Relaxed structures from a DFT study of these cases:
- the reaction La* + NMe3(g) → La(NMe3)* at a top La atom (originally bonded to 8 Cl) on LaCl3(10-10)
- the reaction La(NMe3)* + 3 Cl* → La vacancy + LaCl3(NMe3)(g) at a top La atom (originally bonded to 8 Cl) on LaCl3(10-10)
- the reaction La* + 3 Cl* → La vacancy + LaCl3(g) at a top La atom (originally bonded to 8 Cl) on LaCl3(10-10)
- the reaction La* + 3 Cl* + NMe3(g) → La vacancy + LaCl3(NMe3)(g) at a top La atom (originally bonded to 8 Cl) on LaCl3(10-10)
- the etch reaction LaCl3(s) + NMe3(g) → LaCl3(NMe3)(g) of bulk LaCl3 (P63/m)
- a top La atom (originally bonded to 8 Cl) carrying 1 NMe3 on LaCl3(10-10)

They can include metastable forms and reference structures, such as a clean host or a free molecule. Learned potentials proposed many of the starting structures, and made any amorphous part.

A slab (C3Cl72H9La24N), relaxed in r2SCAN+rVV10 with the first 24 atoms held:
109
Lattice="14.9225 0 0 7.4612 13.1115 0 0 0 32.5" pbc="T T F"
Cl 4.605 1.092 6.001
Cl 12.065 1.092 6
Cl 4.604 5.463 6
Cl 12.065 5.463 6
Cl 12.065 9.834 6
Cl 19.526 9.833 6.001
Cl 1.692 1.092 7.381
Cl 9.152 1.092 7.381
Cl 9.153 5.463 7.381
Cl 16.614 5.463 7.381
Cl 9.153 9.833 7.381
Cl 16.614 9.833 7.381
La 3.735 3.277 7.649
La 11.196 3.277 7.649
La 11.196 7.648 7.649
La 18.657 7.647 7.649
La 11.196 12.018 7.649
La 18.657 12.018 7.649
Cl 6.613 3.278 7.957
Cl 14.074 3.277 7.956
Cl 6.613 7.648 7.957
Cl 14.074 7.648 7.956
Cl 14.074 12.018 7.957
Cl 21.535 12.018 7.956
Cl 4.5 1.092 9.486
Cl 11.957 1.092 9.476
Cl 4.498 5.456 9.485
Cl 11.958 5.464 9.486
Cl 11.96 9.839 9.485
Cl 19.42 9.832 9.486
La 7.432 1.092 9.779
La 14.885 1.092 9.766
La 7.432 5.453 9.771
La 14.885 5.461 9.764
La 7.423 9.836 9.764
La 14.893 9.843 9.771
Cl 1.93 3.273 9.97
Cl 9.403 3.274 9.97
Cl 9.394 7.648 9.97
Cl 16.856 7.647 9.97
Cl 9.391 12.023 9.97
Cl 16.864 12.022 9.971
Cl 6.306 3.266 11.398
Cl 13.727 3.259 11.383
Cl 6.284 7.633 11.371
Cl 13.746 7.662 11.372
Cl 13.768 12.029 11.398
Cl 21.189 12.037 11.383
Cl 1.146 1.092 12.481
Cl 8.657 1.092 12.495
Cl 8.647 5.45 12.475
Cl 16.08 5.445 12.454
Cl 8.619 9.85 12.454
Cl 16.109 9.845 12.476
Cl 12.968 5.478 13.828
Cl 20.429 9.817 13.827
Cl 5.555 1.091 13.919
Cl 5.529 5.433 13.878
Cl 12.99 9.862 13.878
Cl 12.965 1.092 14.007
La 7.533 3.263 14.121
La 14.921 3.273 14.076
La 7.478 7.647 14.055
La 14.939 7.647 14.055
La 7.458 12.021 14.078
La 14.994 12.032 14.122
Cl 17.876 7.606 14.321
Cl 10.415 7.688 14.321
Cl 2.944 3.252 14.367
Cl 10.405 12.043 14.367
Cl 10.425 3.244 14.454
Cl 17.887 12.051 14.455
Cl 0.815 1.091 15.935
Cl 8.285 5.504 15.887
Cl 15.759 5.463 15.872
Cl 8.298 9.832 15.872
Cl 15.747 9.79 15.887
Cl 8.352 1.091 15.985
La 11.16 5.513 16.133
La 18.622 9.781 16.132
La 3.712 1.091 16.207
La 3.716 5.443 16.178
La 11.178 9.851 16.178
Cl 5.752 7.644 16.443
Cl 13.213 7.651 16.444
La 11.266 1.092 16.527
Cl 5.758 3.276 16.497
Cl 13.206 3.385 16.456
Cl 20.669 11.91 16.453
Cl 13.22 12.017 16.497
Cl 17.766 7.605 17.83
Cl 10.304 7.69 17.831
Cl 2.825 3.272 17.859
Cl 10.247 3.456 17.878
Cl 17.711 11.837 17.878
Cl 10.287 12.023 17.859
H 21.564 13.02 18.846
H 14.097 2.289 18.85
N 12.391 1.093 19.202
H 12.638 3.185 19.319
H 20.111 12.114 19.313
C 13.217 2.28 19.491
C 20.684 13.021 19.487
H 10.656 0.198 20.005
H 10.649 1.976 20.005
C 11.262 1.089 20.153
H 13.543 2.258 20.539
H 21.011 13.042 20.536
H 11.643 1.091 21.183

A slab (C3Cl72H9La24N), relaxed in r2SCAN+rVV10 with the first 24 atoms held:
109
Lattice="14.9225 0 0 7.4612 13.1115 0 0 0 32.5" pbc="T T F"
Cl 4.605 1.092 6.001
Cl 12.065 1.092 6
Cl 4.604 5.463 6
Cl 12.065 5.463 6
Cl 12.065 9.834 6
Cl 19.526 9.833 6.001
Cl 1.692 1.092 7.381
Cl 9.152 1.092 7.381
Cl 9.153 5.463 7.381
Cl 16.614 5.463 7.381
Cl 9.153 9.833 7.381
Cl 16.614 9.833 7.381
La 3.735 3.277 7.649
La 11.196 3.277 7.649
La 11.196 7.648 7.649
La 18.657 7.647 7.649
La 11.196 12.018 7.649
La 18.657 12.018 7.649
Cl 6.613 3.278 7.957
Cl 14.074 3.277 7.956
Cl 6.613 7.648 7.957
Cl 14.074 7.648 7.956
Cl 14.074 12.018 7.957
Cl 21.535 12.018 7.956
Cl 4.5 1.092 9.486
Cl 11.957 1.092 9.478
Cl 4.499 5.457 9.486
Cl 11.958 5.464 9.486
Cl 11.96 9.839 9.486
Cl 19.42 9.832 9.486
La 7.434 1.092 9.779
La 14.885 1.092 9.767
La 7.432 5.455 9.771
La 14.884 5.46 9.764
La 7.423 9.836 9.765
La 14.893 9.841 9.771
Cl 1.929 3.275 9.969
Cl 9.403 3.276 9.968
Cl 16.855 7.646 9.969
Cl 9.394 7.65 9.969
Cl 9.39 12.021 9.969
Cl 16.865 12.019 9.968
Cl 6.31 3.269 11.397
Cl 13.728 3.261 11.389
Cl 6.284 7.638 11.374
Cl 13.745 7.658 11.374
Cl 13.771 12.027 11.397
Cl 21.19 12.035 11.389
Cl 1.146 1.092 12.472
Cl 8.666 1.092 12.48
Cl 16.083 5.449 12.455
Cl 8.651 5.455 12.472
Cl 8.622 9.846 12.456
Cl 16.112 9.84 12.472
Cl 12.973 5.471 13.848
Cl 20.434 9.824 13.847
Cl 5.562 1.092 13.902
Cl 5.536 5.438 13.876
Cl 12.997 9.858 13.877
Cl 12.978 1.092 14.027
La 7.545 3.263 14.115
La 14.93 3.281 14.08
La 7.48 7.648 14.06
La 14.941 7.648 14.059
La 7.468 12.015 14.079
La 15.006 12.033 14.114
Cl 17.88 7.615 14.331
Cl 10.418 7.68 14.332
Cl 10.444 3.248 14.444
Cl 2.956 3.266 14.354
Cl 10.417 12.03 14.355
Cl 17.905 12.048 14.444
Cl 0.852 1.093 15.874
Cl 8.355 1.092 15.949
Cl 8.284 5.504 15.886
Cl 15.768 5.463 15.875
Cl 8.306 9.832 15.876
Cl 15.746 9.791 15.885
La 3.736 1.092 16.186
La 3.725 5.448 16.178
La 11.153 5.5 16.152
La 11.186 9.848 16.178
La 18.615 9.795 16.152
La 11.292 1.092 16.528
Cl 5.767 3.277 16.49
Cl 13.216 3.395 16.513
Cl 5.754 7.648 16.451
Cl 13.214 7.647 16.451
Cl 20.678 11.901 16.513
Cl 13.229 12.018 16.49
Cl 2.828 3.259 17.843
Cl 10.191 3.408 17.847
Cl 17.767 7.609 17.836
Cl 10.305 7.687 17.837
Cl 17.651 11.887 17.847
Cl 10.289 12.036 17.843
H 14.523 0.207 18.368
H 14.518 1.981 18.372
C 14.215 1.092 18.919
N 12.752 1.088 19.116
H 12.679 3.178 19.382
H 20.152 12.108 19.376
H 14.722 1.092 19.893
C 12.416 2.273 19.924
C 19.885 13.01 19.921
H 11.35 2.29 20.142
H 18.82 12.986 20.141
H 12.975 2.249 20.87
H 20.446 13.034 20.866

A molecule (C3Cl3H9LaN), relaxed in r2SCAN+rVV10:
17
C3Cl3H9LaN
La -2.216 0.157 0.746
Cl -2.188 -2.344 1.537
Cl -1.574 2.067 2.425
Cl -3.05 0.757 -1.668
N 0.213 -0.015 -0.073
C 0.284 -1.061 -1.105
C 0.61 1.288 -0.63
C 1.063 -0.365 1.076
H -0.368 -0.795 -1.937
H -0.04 -2.012 -0.681
H 1.311 -1.167 -1.476
H 1.647 1.255 -0.988
H 0.525 2.054 0.141
H -0.045 1.54 -1.464
H 2.113 -0.448 0.767
H 0.738 -1.319 1.49
H 0.978 0.409 1.839

A molecule (C3Cl3H9LaN), relaxed in r2SCAN+rVV10:
17
C3Cl3H9LaN
La -2.237 0.34 0.588
Cl -3.153 -2.044 0.024
Cl -2.783 2.286 -1.073
Cl -1.889 0.946 3.109
N 0.271 -0.041 -0.073
C 0.643 0.92 -1.123
C 1.113 0.164 1.117
C 0.434 -1.417 -0.571
H 0.504 1.938 -0.761
H 0.01 0.777 -1.998
H 1.693 0.786 -1.415
H 2.171 0.009 0.872
H 0.824 -0.535 1.902
H 0.981 1.178 1.495
H 1.478 -1.603 -0.854
H -0.203 -1.575 -1.44
H 0.144 -2.129 0.202
